DFT results

At the transition-state theory on rev-vdW-DF2//r2SCAN+rVV10 level, the reaction C4H11O3Si* + H2O → Si(nBu)(OH)3 + OH* at a full inhibitor layer of butyltrihydroxysilane (bound by Si(nBu)(OH)3 + OH* → SiC4H11O3* + H2O; 4.2 per nm²) on a-HfO2 (6.7 OH/nm²) (supercell area 1.19 nm², p_gas = 10 Pa) (remark: r2SCAN+rVV10 missed its lab check on layers' densities and losses; a higher saddle may lie on the way; a lower path may exist; one patch of a glass that a learned potential made; the reference surface relaxed to a lower form) shows an Arrhenius activation energy of the reaction from the adsorbed state at 250 °C of 0.93 eV, a decadic logarithm of the rate coefficient in s⁻¹ for reaction out of the adsorbed state at 250 °C of 3.3, a log10 of the back-reaction rate constant in s⁻¹ at 250 °C of 9.5 and a decadic logarithm of the reaction probability per incident molecule at 250 °C of -6.4.
According to transition-state theory on r2SCAN+rVV10, the reaction [C2H5O]* + Mo(cht)(CO)3 → [C2H5O]Mo(cht)(CO)2* + CO (Mo(cht)(CO)3 = tricarbonyl(cycloheptatriene)molybdenum) at a full inhibitor layer of ethanol (bound by EtOH → C2H5O* + ½ H2; 6.7 per nm²) on clean W(110) surface (supercell area 1.48 nm², p_gas = 10 Pa) (remark: not checked against measurements; from a constrained structure, not a true saddle; the final products' energy is unknown; with estimated vibrations) has a lg(r_net / s⁻¹) per site, competing pathways excluded, T = 150 °C of -50.7, a lg(r_net / s⁻¹) per site, competing pathways excluded, T = 250 °C of -41.9 and a lg(r_net / s⁻¹) per site, competing pathways excluded, T = 350 °C of -35.9.
At the transition-state theory on optB88-vdW//r2SCAN+rVV10 level, the reaction Mo(C6H6)2 → Mo(C6H6)* + C6H6 on O-terminated TiN(111) with 1 ML O on the sites of the next N layer and H on 1/3 of the O atoms (supercell area 0.93 nm², p_gas = 10 Pa) (remark: r2SCAN+rVV10 missed its lab check on sticking probabilities; a lower path may exist; a structure isn't fully relaxed) shows a lg(r_net / s⁻¹) per site, competing pathways excluded, T = 150 °C of -6.7, a lg(r_net / s⁻¹) per site, competing pathways excluded, T = 250 °C of -5.2, a lg(r_net / s⁻¹) per site, competing pathways excluded, T = 350 °C of -4.2 and a lg(r_net / s⁻¹) per site, competing pathways excluded, T = 450 °C of -3.5.
At the RPBE//r2SCAN+rVV10 level, the reaction Cu(dmap)2 → C10H23CuN2O2* + H* (by C-H scission; Cu(dmap)2 = bis(1-dimethylamino-2-propoxo)copper) on clean Ru(0001) surface (cell footprint 1.57 nm²) (remark: not checked against measurements; other bonds change too) shows a reaction energy from the separated reactants to the adsorbed products of -1.06 eV.